DFT results

| crystal | case | method | remark | result |
|---|---|---|---|---|
| one W dopant at a first-layer Ti lattice site of the Ti(0001) slab | - | rev-vdW-DF2 | magnetic, but relaxed without spin | perpendicular height of tungsten measured from the outermost atoms of the clean surface -0.44 Å; distance of W from the ideal lattice position 0.44 Å; d_min(W–Ti) 2.56 Å; net Bader charge of W -1.88 e; greatest distance moved by a host atom 0.16 Å |
| substitutional W at a top-layer Si site of the Si-terminated C54-TiSi2(111) surface | cell edges a₀ < b₀ < c₀ | rev-vdW-DF2 | the clean surface is partly reconstructed | perpendicular height of tungsten measured from the outermost atoms of the clean surface -0.06 Å; distance of W from the ideal lattice position 0.22 Å; d_min(W–Si) 2.39 Å; d_min(W–Ti) 2.49 Å; net Bader charge of W -0.54 e; greatest distance moved by a host atom 0.23 Å |